{"formula": "rock salt TiN", "xc": "r²SCAN, with independent particles", "imaginary part of the film's refractive index at 365 nm": 0.98, "film refractive index at 365 nm": 2.24}
{"formula": "Er2O2CN2", "sg": "P-3m1, #164", "xc": "optB86b-vdW", "formation energy from the elements [eV per atom]": -2.35}
{"formula": "NiAs-type ScTe", "sg": "P63/mmc", "xc": "r²SCAN+rVV10", "spectral bandwidth of optical hyperbolicity [eV]": 0.00, "metric chroma (C*)": 7, "L*": 55, "red–green coordinate a*": 7, "b*": -3, "smallest eigenvalue of the plasma frequency tensor [eV]": 2.76}
{"formula": "UCa3O6", "sg": "P21/c, #14", "xc": "r2SCAN meta-GGA", "ρ_calc [g cm⁻³]": 5.34, "formation energy ΔEcp relative to the most competing phases [meV/atom]": 25, "cohesive energy [eV per atom]": 6.27}